compound	space group	method	remark	result	measured
B6 Ta1	P-3m1	DFT-r2SCAN	-	E_form -0.2 eV per atom	-
S1 Te2 Y2	Immm	r²SCAN+rVV10	-	calculated smallest direct gap 0.67 eV	-
YGaO2	P-3m1	DFT-r2SCAN	-	E_form -2.6 eV per atom	-
Cu1 Ir1 O2	C2/m	DFT-r2SCAN	-	maximum local moment m_max 0.49 Bohr magnetons; saturation magnetization 0.03 T; absolute value of the spin polarization at EF 5 %; FM stabilisation energy against the most favourable competing order -33 meV per magnetic atom	-
Co1 Sn1	R-3m	DFT-r2SCAN	the magnetic order is undecided	net magnetic moment μ 0.8 Bohr magnetons per atom	-
Mg1 Ni1 O4 Zr1	Pnma	r²SCAN+U	-	E_form -2.7 eV per atom	-
Cl4 Fe2 O1	C2/m	r²SCAN+U+rVV10	-	shear modulus G 11 GPa; Young's modulus E 29 GPa	-
MgScN	P3m1	DFT-r2SCAN	-	volume per atom 15 Å^3/atom	-
Cu1 Fe1 O2	Pca2_1	r²SCAN+U	-	E_form -1.1 eV per atom	Cu1 Fe1 O2 (R-3m): formation enthalpy = -127.3 kcal/mol (single crystal, 298 K)
Ni1 Pd2(105) surface	I4/mmm	DFT-r2SCAN	-	work function Φ 4.7 eV	-
Ba5 C2 F2	R-3m	DFT-r2SCAN	-	net magnetic moment μ 0.0 Bohr magnetons per atom	-
marcasite FeTe2	-	r²SCAN+rVV10	-	ρ 8.24 g/cm^3; energy of cohesion 3.41 eV per atom	density = 8.094 g/cm³ (300 K), cohesive energy = 3.02 eV per atom (atomization enthalpy at 298 K, from formation enthalpy)